Within PBEsol, ordered Cs0.8K0.2Cl0.2I0.8 (Immm, orthorhombic) is found to have a volume of 50.7 Å³ per atom.
BaMoF6 (R-3) was studied in PET-OMat-S (machine-learned potential) (remark: doubtful; without LO-TO splitting), where its top optical phonon equals 608 cm⁻¹.
CaMgGe3 (Pmn21) was studied in r²SCAN+D3(BJ), where its density of states within about 0.4 eV of the Fermi level equals 0.192 states/eV per atom.
Mn6Ta3Zr2Hf (Cmmm, orthorhombic) was studied in SevenNet-l3i5 (machine-learned potential), where its transverse speed of sound in a polycrystal equals 1.475 km/s and its elastic Debye temperature equals 200.3 K.